First-principles data

Within PBEsol+DMFT, carbon incorporated on the boron sublattice in Ca3IrNi6B2 in C2/m, No. 12 (1 in 6) is found to have a largest lasting moment of a d shell in the paramagnet of 0.050 μB and a largest instantaneous moment of a d shell of 1.005 μB.
Within PBEsol+DMFT, a neutral Co vacancy in TiRuCoGe in F-43m (32-atom cell) is found to have a largest lasting moment of a d shell in the paramagnet of 0.585 μB and a largest instantaneous moment of a d shell of 1.543 μB.
Within PBEsol+DMFT, the (110) surface of Co2PtNiAl2 in P4mm (3.9 Å film) is found to have a largest lasting moment of a d shell in the paramagnet of 1.080 μB, a largest instantaneous moment of a d shell of 1.658 μB and a mass enhancement of the quasiparticles of 2.939.
Within PBEsol+DMFT, Hf3MoC2N2 in C2, No. 5 is found to have a largest lasting moment of a d shell in the paramagnet of 0.220 μB, a largest instantaneous moment of a d shell of 1.738 μB and a mass enhancement of the quasiparticles of 1.143.
Within PBEsol+DMFT, bismuth incorporated on the vanadium sublattice in Rb2VAs2 in Ibam, No. 72 (1 in 6) is found to have a largest lasting moment of a d shell in the paramagnet of 1.602 μB and a largest instantaneous moment of a d shell of 2.268 μB.
Within PBEsol+DMFT, a (010) film of MnFe6Al5 (about 12 Å thick ({110} on the underlying cubic axes), with Ga for the outermost Al) is found to have a largest lasting moment of a d shell in the paramagnet of 2.322 μB and a largest instantaneous moment of a d shell of 2.814 μB.
Mn substituting for Hf (14-fold site) in Hf3GaC in Cmcm (16.7% Mn) was studied in PBEsol+DMFT, where its largest lasting moment of a d shell in the paramagnet equals 2.138 μB and its largest instantaneous moment of a d shell equals 2.752 μB.
A 2D form of MnGeTe3 in R-3, No. 148 (2 layers) was studied in PBEsol+DMFT, where its largest lasting moment of a d shell in the paramagnet equals 4.007 μB and its largest instantaneous moment of a d shell equals 4.100 μB.
Within PBEsol+DMFT, Fe5Pt2PdNi2 in P4mm, No. 99 is found to have a largest lasting moment of a d shell in the paramagnet of 2.675 μB and a largest instantaneous moment of a d shell of 2.862 μB.
Within PBEsol+DMFT, zirconium incorporated on the hafnium sublattice in Hf2CrB6 in P-31m, No. 162 (1 in 6) is found to have a largest lasting moment of a d shell in the paramagnet of 1.465 μB and a largest instantaneous moment of a d shell of 2.387 μB.
The neutral germanium vacancy in La3CrAl3Ge2 in P31m, No. 157 (27-atom cell) was studied in PBEsol+DMFT, where its largest lasting moment of a d shell in the paramagnet equals 3.307 μB and its largest instantaneous moment of a d shell equals 3.583 μB.
Within PBEsol+DMFT, Bi2CuO4(100) in I4/mmm, No. 139 (3.9 Å film) is found to have a largest lasting moment of a d shell in the paramagnet of 0.059 μB, a largest instantaneous moment of a d shell of 0.479 μB and a mass enhancement of the quasiparticles of 1.018.
Within PBEsol+DMFT, Cr3TeSe8 in P-3m1, No. 164 is found to have a largest lasting moment of a d shell in the paramagnet of 3.022 μB and a largest instantaneous moment of a d shell of 3.293 μB.
Within PBEsol+DMFT, antimony incorporated on the chromium sublattice in BaCrS3 in P63/mmc, No. 194 (1 in 6) is found to have a largest lasting moment of a d shell in the paramagnet of 2.152 μB and a largest instantaneous moment of a d shell of 2.650 μB.
Within PBEsol+DMFT, TiCoNi2Al2 in Cmmm, No. 65 is found to have a largest lasting moment of a d shell in the paramagnet of 0.164 μB, a largest instantaneous moment of a d shell of 1.601 μB and a mass enhancement of the quasiparticles of 1.258.
Within PBEsol+DMFT, chromium incorporated on the titanium sublattice in Ti2AlC MAX phase in P63/mmc, No. 194 (1 in 16) is found to have a largest lasting moment of a d shell in the paramagnet of 0.319 μB and a largest instantaneous moment of a d shell of 1.986 μB.
Within PBEsol+DMFT, FePt5(101) in P4/mmm, No. 123 (8.0 Å film) is found to have a largest lasting moment of a d shell in the paramagnet of 2.883 μB and a largest instantaneous moment of a d shell of 3.038 μB.
A neutral Cu interstitial in VPt2Se4Te2 in C2/m (27-atom cell) was studied in PBEsol+DMFT, where its largest lasting moment of a d shell in the paramagnet equals 2.116 μB and its largest instantaneous moment of a d shell equals 2.541 μB.
Within PBEsol+DMFT, the (0001) surface of Rh2Ni3 in R-3m (10.3 Å film) is found to have a largest lasting moment of a d shell in the paramagnet of 0.481 μB, a largest instantaneous moment of a d shell of 1.279 μB and a mass enhancement of the quasiparticles of 2.051.
Within PBEsol+DMFT, MgTiAu4 in Cmmm, No. 65 is found to have a largest lasting moment of a d shell in the paramagnet of 0.140 μB, a largest instantaneous moment of a d shell of 1.640 μB and a mass enhancement of the quasiparticles of 1.127.
A neutral Ba vacancy (site 2 of 2) in Ba3Fe2SnO9 in P4/mmm (30-atom cell) was studied in PBEsol+DMFT, where its largest lasting moment of a d shell in the paramagnet equals 3.502 μB and its largest instantaneous moment of a d shell equals 3.701 μB.
Ti3RhZn2(110) in P4mm, No. 99 (6.6 Å film) was studied in PBEsol+DMFT, where its largest lasting moment of a d shell in the paramagnet equals 0.663 μB, its largest instantaneous moment of a d shell equals 1.825 μB and its mass enhancement of the quasiparticles equals 1.482.
Within PBEsol+DMFT, sulfur incorporated on the selenium sublattice (next to 1 Cr and 2 V) in V3CrSe8 in R-3m, No. 166 (1 in 16) is found to have a largest lasting moment of a d shell in the paramagnet of 2.702 μB and a largest instantaneous moment of a d shell of 3.079 μB.
Within PBEsol+DMFT, Rb2NaRuF6(110) in Fm-3m, No. 225 (9.0 Å film) is found to have a largest lasting moment of a d shell in the paramagnet of 0.957 μB and a largest instantaneous moment of a d shell of 1.231 μB.